With PBE, we obtain for magnesium tin germanide (Mg₄SnGe) (P4/mmm, #123) a K0 of 46 GPa.